CH2C(CH2)NCCH2/θ-CuAl2(001) (Al-terminated) by rev-vdW-DF2 (remark: the surface itself rearranges) → closest C(ads)–Al(surf) contact 2.00 Å, closest N(ads)–Al(surf) contact 1.92 Å, longest carbon-carbon bond length in the adsorbate 1.46 Å, longest C–N bond in the adsorbed species 1.45 Å
ring-C6 adsorbed on Al/Ir-terminated IrAl(110), ring-C6: a ring of bare carbon atoms by rev-vdW-DF2 → closest C(ads)–Al(surf) contact 2.08 Å, closest C(ads)–Ir(surf) contact 2.10 Å, longest carbon-carbon bond length in the adsorbate 1.49 Å
adsorbed C2H5 on NiAl(110) (mixed Al/Ni termination, CN precoverage 4.3 nm⁻²), 0.94 nm² of surface per periodic cell by rev-vdW-DF2 (remark: the search may have missed a lower arrangement of the layer) → closest C(ads)–Al(surf) contact 2.05 Å, carbon–hydrogen bond length in the adsorbate 1.10 Å, C–C bond distance in the adsorbate 1.53 Å
CH3CH2CH2CH2 adsorbate on the Al/Sc-terminated Al3Sc(111) facet by rev-vdW-DF2 → closest C(ads)–Al(surf) contact 2.14 Å, closest C(ads)–Sc(surf) contact 2.42 Å, closest H(ads)–Sc(surf) contact 2.22 Å, longest carbon-carbon bond length in the adsorbate 1.53 Å
C2H5/RuAl(100) (Al-terminated) by rev-vdW-DF2 → closest C(ads)–Al(surf) contact 2.02 Å, longest C–H bond in the adsorbed species 1.11 Å, C–C bond distance in the adsorbate 1.53 Å
Ti(CH3NCH2)(N(CH3)2)2Cp adsorbed on Al-terminated γ-TiAl(110) by rev-vdW-DF2 → closest C(ads)–Al(surf) contact 2.12 Å, closest N(ads)–Al(surf) contact 2.11 Å, longest Ti–C bond in the adsorbed species 2.57 Å, longest Ti–N bond in the adsorbed species 2.18 Å, longest C–N bond in the adsorbed species 1.48 Å, longest carbon-carbon bond length in the adsorbate 1.42 Å
AlMe3 adsorbed on AlN(0001), with three F for every four top Al atoms, molecular adsorption, coverage 1.00 nm⁻² by r²SCAN+rVV10 (remark: the slab has an unscreened polarization field; a bond of the surface opens) → shortest bond length between an C atom of the adsorbate and an Al atom of the surface 2.08 Å, shortest bond length between an Al atom of the adsorbate and an F atom of the surface 1.79 Å, maximum change in Al–C bond length upon adsorption 0.080 Å, maximum change in C–H bond length upon adsorption 0.011 Å
Ti(CH3)2Cp2 adsorbed on Al-terminated Al3Ti(110) precovered with 2.7 CH3CH(CH2)CH3 per nm², 1.87 nm² of surface per periodic cell by rev-vdW-DF2 (remark: the program warned about an electronic state; an adsorbed state may be short-lived; it may split as it lands) → closest C(ads)–Al(surf) contact 2.10 Å, longest Ti–C bond in the adsorbed species 2.42 Å, longest carbon-carbon bond length in the adsorbate 1.42 Å